Simulation summary

| Formula | Symmetry | Functional | Remark | Energy relative to the composition-weighted average of FrMnBr3 and CsMnBr3 in their P63/mmc forms [meV atom⁻¹] |
|---|---|---|---|---|
| FrCsMn2Br6 | P-6m2, No. 187 | LDA+U+SOC | not the ground state; doubtful: it includes the strain energy of another functional's geometry | -0.092 |